Compound & Case & Theory & Remark & Energy of adsorption, negative when adsorption is favorable [eV] \\
\hline
SiF4 adsorbed on Ru(0001), with a quarter layer of O in hcp hollows (2×2) & coverage 0.99 per nm², intact & vdW-DF2 & not checked against measurements & -0.30 \\
CH$_3$F on fluorinated monoclinic HfO$_2$($\bar{1}$11) with 18.3 F/nm² & molecular adsorbate, areal density 0.76 nm⁻² & r²SCAN+rVV10 & not checked against measurements; the surface is metastable, as it has a lower form; a bond of the surface opens & -0.73 \\
Hf(OEt)4 adsorbed on hydroxylated α-Al2O3(0001), with 15.3 bridging OH per nm² & coverage 0.73 per nm², intact & rev-vdW-DF2//r²SCAN+rVV10 & not checked against measurements; counts from the monomer, though the vapour can be largely dimers & -1.77 \\
AlCl₃ on clean β-Si₃N₄(0001) & adsorbed as the whole molecule, 0.67 per square nanometre & RPA@PBEsol//r²SCAN+rVV10 & not checked against measurements; counts from the monomer, though the vapour can be largely dimers; the surface is metastable, as it has a lower form; at best metastable, as a reacted form is lower in r2SCAN+rVV10 & -3.93 \\
ZnEt2 adsorbed on α-cristobalite SiO2(101) with 2.4 OSiMe3 and 2.4 OH per nm² & molecular adsorbate, areal density 0.61 nm⁻² & rev-vdW-DF2//r²SCAN+rVV10 & not checked against measurements; distant slab atoms move, so it may depend on the cell's size; one of several forms of this termination & -0.70 \\
SiCl$_4$ adsorption on clean P4_2/mnm SnO$_2$(110) & molecular adsorbate, areal density 0.78 nm⁻² & RPA+rSE@PBEsol//r²SCAN+rVV10 & not checked against measurements; depends on the slab's thickness; at best metastable, as a reacted form is lower in r2SCAN+rVV10 & -0.80 \\
SiMe3Cl adsorbed on fluorinated wurtzite ZnO(10-10), with 11.9 F per nm² & molecular adsorbate, areal density 0.75 nm⁻² & HSE06-D3//r²SCAN+rVV10 & not checked against measurements; the surface is metastable, as it has a lower form; at best metastable, as a reacted form is lower in r2SCAN+rVV10; a bond of the surface opens & -0.77 \\
SiMe3(NMe2) adsorbed on Si(100)-(2×1), with one H on each dimer atom & molecular adsorbate, areal density 0.85 nm⁻² & HSE06-D3//r²SCAN+rVV10 & not checked against measurements & -0.55 \\